Computed values

chalcopyrite ZnSnSb$_2$(110) deposited on chalcopyrite AgInTe$_2$(110); r2SCAN+rVV10 with dielectric-dependent hybrid r2SCAN band edges (remark: not checked against measurements); valence offset (film less substrate) 0.56 eV; conduction offset (film less substrate) -0.05 eV
I4/mmm Bi2O2Te(101) on P-6m2 InSe(0001); r2SCAN+rVV10 with HSE06 band edges; valence offset (film less substrate) 1.04 eV
tetragonal AlGaAs$_2$(100) [zincblende (110)] deposited on tetragonal InGaAs$_2$(100) [zincblende (110)]; r2SCAN+rVV10 with dielectric-dependent hybrid r2SCAN band edges (remark: not checked against measurements); valence offset (film less substrate) -0.47 eV; conduction offset (film less substrate) 0.79 eV
P-4m2 AlInAs2(100) [zincblende (110)] on F-43m GaAs(110); r2SCAN+rVV10 with dielectric-dependent hybrid r2SCAN band edges (remark: not checked against measurements); valence offset (film less substrate) -0.14 eV; conduction offset (film less substrate) 0.10 eV